Simulation summary

GaAgTi in P4/nmm | DFT (PBEsol) | lowest optical phonon at the zone centre (negative if imaginary) 63.48 cm⁻¹ | resistivity from phonons at 300 K (in the basal plane) 40.47 μΩ cm | resistivity from phonons at 300 K (along c) 69.79 μΩ cm | electron-phonon coupling constant λ 0.616 | electrons' mean free path at 300 K 3.738 nm